Q: What does DFT-r2SCAN give for MnFeGe (P-3m1)?
A: The thermal expansion at 300 K (a) is 11.6 ppm/K, the thermal expansion at 300 K (b) is 11.6 ppm/K and the thermal expansion at 300 K (c) is 34.0 ppm/K.

Q: What does DFT-r2SCAN give for hexagonal perovskite Ba<sub>5</sub>Nb<sub>4</sub>O<sub>15</sub>?
A: The thermal expansion at 300 K (a) is 12.5 ppm/K, the thermal expansion at 300 K (b) is 12.5 ppm/K and the thermal expansion at 300 K (c) is 13.7 ppm/K.

Q: What does r2SCAN+rVV10 give for GaAlSb<sub>2</sub> (I-42d)?
A: The thermal expansion at 300 K (a) is 5.6 ppm/K, the thermal expansion at 300 K (b) is 5.6 ppm/K and the thermal expansion at 300 K (c) is 5.2 ppm/K.

Task: estimate the DFT-r2SCAN result for AgCd<sub>2</sub>GaS<sub>4</sub> (Pmn2<sub>1</sub>).
Answer: thermal expansion at 300 K (a) 11.5 ppm/K, thermal expansion at 300 K (b) 3.8 ppm/K and thermal expansion at 300 K (c) 5.0 ppm/K

Task: estimate the r2SCAN+rVV10 result for wurtzite magnesium telluride.
Answer: thermal expansion at 300 K (a) 5.8 ppm/K, thermal expansion at 300 K (b) 5.8 ppm/K and thermal expansion at 300 K (c) 3.3 ppm/K

Task: estimate the DFT-r2SCAN result for chalcopyrite copper indium disulfide.
Answer: thermal expansion at 300 K (a) 8.5 ppm/K, thermal expansion at 300 K (b) 8.5 ppm/K and thermal expansion at 300 K (c) 10.2 ppm/K

Task: estimate the r2SCAN+U result for Gd<sub>2</sub>Mo<sub>2</sub>O<sub>7</sub> (I4<sub>1</sub>/a).
Answer: thermal expansion at 300 K (a) 8.3 ppm/K, thermal expansion at 300 K (b) 8.3 ppm/K and thermal expansion at 300 K (c) 10.9 ppm/K

In experiments on Ag (fcc (A1), Fm-3m), the linear thermal expansion coefficient is 19.7 10⁻⁶/K (273 to 373 K). In experiments on Ag (fcc, Fm-3m), the linear thermal expansion coefficient is 19.1 10⁻⁶/K (273 to 373 K).
Task: estimate the DFT-r2SCAN result for hcp Ag (P63/mmc).
Answer: thermal expansion at 300 K (a) 21.0 ppm/K, thermal expansion at 300 K (b) 21.0 ppm/K and thermal expansion at 300 K (c) 19.5 ppm/K

Task: estimate the DFT-r2SCAN result for orthorhombic CaGe<sub>2</sub>O<sub>5</sub>.
Answer: thermal expansion at 300 K (a) 11.2 ppm/K, thermal expansion at 300 K (b) 2.9 ppm/K and thermal expansion at 300 K (c) 7.0 ppm/K

Task: estimate the DFT-r2SCAN result for post-perovskite calcium iridate.
Answer: thermal expansion at 300 K (a) 5.4 ppm/K, thermal expansion at 300 K (b) 11.7 ppm/K and thermal expansion at 300 K (c) 6.9 ppm/K

Q: What does DFT-r2SCAN give for melilite-type Ba<sub>2</sub>ZnGe<sub>2</sub>OS<sub>6</sub>?
A: The thermal expansion at 300 K (a) is 9.1 ppm/K, the thermal expansion at 300 K (b) is 9.1 ppm/K and the thermal expansion at 300 K (c) is 13.7 ppm/K.

Q: What does DFT-r2SCAN give for tungsten digermanide (WGe<sub>2</sub>) (Pnma)?
A: The thermal expansion at 300 K (a) is 7.9 ppm/K, the thermal expansion at 300 K (b) is 6.0 ppm/K and the thermal expansion at 300 K (c) is 8.0 ppm/K.

Task: estimate the r2SCAN+U result for CaV<sub>2</sub>O<sub>5</sub> (Pmmn).
Answer: thermal expansion at 300 K (a) 12.7 ppm/K, thermal expansion at 300 K (b) 3.2 ppm/K and thermal expansion at 300 K (c) 13.6 ppm/K

Q: What does DFT-r2SCAN give for rhombohedral Ca3SiO5 (R3m)?
A: The thermal expansion at 300 K (a) is 8.0 ppm/K, the thermal expansion at 300 K (b) is 8.0 ppm/K and the thermal expansion at 300 K (c) is 10.6 ppm/K.

Q: What does DFT-r2SCAN give for SrCuAs (P63/mmc)?
A: The thermal expansion at 300 K (a) is 13.5 ppm/K, the thermal expansion at 300 K (b) is 13.5 ppm/K and the thermal expansion at 300 K (c) is 16.6 ppm/K.

Experimentally, ZnTe (zinc blende, F-43m) has a linear thermal expansion coefficient of 8.36 10⁻⁶/K. Experimentally, ZnTe (zincblende, F-43m) has a linear thermal expansion coefficient of 8 10⁻⁶/K.
Q: What does r2SCAN+rVV10 give for wurtzite ZnTe (P63mc)?
A: The thermal expansion at 300 K (a) is 8.2 ppm/K, the thermal expansion at 300 K (b) is 8.2 ppm/K and the thermal expansion at 300 K (c) is 8.1 ppm/K.

Task: estimate the DFT-r2SCAN result for Ti<sub>3</sub>GaC<sub>2</sub> MAX phase.
Answer: thermal expansion at 300 K (a) 6.7 ppm/K, thermal expansion at 300 K (b) 6.7 ppm/K and thermal expansion at 300 K (c) 7.6 ppm/K

Task: estimate the r2SCAN+U result for trirutile-type nickel tantalate.
Answer: thermal expansion at 300 K (a) 5.2 ppm/K, thermal expansion at 300 K (b) 5.2 ppm/K and thermal expansion at 300 K (c) 8.8 ppm/K

Q: What does DFT-r2SCAN give for Ag<sub>3</sub>Ga<sub>2</sub>AlSe<sub>6</sub> (I-4)?
A: The thermal expansion at 300 K (a) is 12.5 ppm/K, the thermal expansion at 300 K (b) is 12.5 ppm/K and the thermal expansion at 300 K (c) is -6.5 ppm/K.

Task: estimate the DFT-r2SCAN result for wurtzite-derived Zn<sub>3</sub>WN<sub>4</sub>.
Answer: thermal expansion at 300 K (a) 5.8 ppm/K, thermal expansion at 300 K (b) 5.7 ppm/K and thermal expansion at 300 K (c) 4.4 ppm/K

Task: estimate the DFT-r2SCAN result for SrTa4O11 (P6322).
Answer: thermal expansion at 300 K (a) 8.0 ppm/K, thermal expansion at 300 K (b) 8.0 ppm/K and thermal expansion at 300 K (c) -1.7 ppm/K

Task: estimate the DFT-r2SCAN result for Ta<sub>4</sub>N<sub>5</sub> (I4/m).
Answer: thermal expansion at 300 K (a) 6.7 ppm/K, thermal expansion at 300 K (b) 6.7 ppm/K and thermal expansion at 300 K (c) 3.2 ppm/K